Calculated properties

compound & system & method & remark & result \\
\hline
Pt(001)/P4mm-BaTiO$_3$(001)/Pt(001) junction in short circuit & 17 cation planes thick, ending in BaO, fcc Pt strained to fit the film, abrupt single-domain model, with La in place of all the outermost cations at its top interface, polarized away from the top interface, at the interface that the polarization points toward & r²SCAN+rVV10 & not checked against measurements & interface distance d from the film's terminal cations to the electrode's first atomic layer 3.14 Å; vertical buckling in the electrode's terminating layer at the interface 0.07 Å; Bader charge summed over the near half of the electrode, per interface area -1.67 e/nm²; mean Bader charge q$_{Bader}$ of the film's outermost O -1.23 e; greatest out-of-plane protrusion of the film's O atoms past its interfacial cation layer -0.16 Å \\
shorted capacitor of tetragonal (P4mm) PbZr0.5Ti0.5O3 (001) between Ru(0001) electrodes & 11 cation planes thick, ending in PbO, ordered alloy, hcp Ru strained to fit the film, single domain, at the interface that the polarization points toward & r²SCAN+rVV10 & not checked against measurements; an interface reacted & interface distance d from the film's terminal cations to the electrode's first atomic layer 2.63 Å; vertical buckling in the electrode's terminating layer at the interface 0.07 Å; Bader charge summed over the near half of the electrode, per interface area -1.05 e/nm²; mean Bader charge q$_{Bader}$ of the film's outermost O -1.19 e; greatest out-of-plane protrusion of the film's O atoms past its interfacial cation layer -0.55 Å \\
W/o-HfO$_2$/W stack in short circuit ((001)-oriented Pca2_1 film, (110)-oriented metal) & 8 cation planes thick, bcc W strained to fit the film, abrupt single-domain model, polarization counted from cubic fluorite, with 1/2 O added for each outermost cation at its top interface, polarized toward the top interface, at the interface that the polarization points away from & r²SCAN+rVV10 & not checked against measurements & interface distance d from the film's terminal cations to the electrode's first atomic layer 2.79 Å; vertical buckling in the electrode's terminating layer at the interface 0.24 Å; Bader charge summed over the near half of the electrode, per interface area 3.22 e/nm²; mean Bader charge q$_{Bader}$ of the film's outermost O -1.26 e; greatest out-of-plane protrusion of the film's O atoms past its interfacial cation layer 1.48 Å \\
a shorted capacitor of wurtzite Al0.67Sc0.33N (0001) on Pt(111) and under Ti(0001) & 8 cation planes thick, ordered alloy with zigzag chains of the rarer cation, fcc Pt and hcp Ti strained to fit the film, single domain, polarized toward the top interface, at the interface that the polarization points away from & r²SCAN+rVV10 & not checked against measurements; an electrode reconstructed; an interface reacted & interface distance d from the film's terminal cations to the electrode's first atomic layer 2.56 Å; vertical buckling in the electrode's terminating layer at the interface 0.41 Å; Bader charge summed over the near half of the electrode, per interface area 0.47 e/nm²; mean Bader charge q$_{Bader}$ of the film's outermost N -1.84 e; greatest out-of-plane protrusion of the film's N atoms past its interfacial cation layer 0.48 Å \\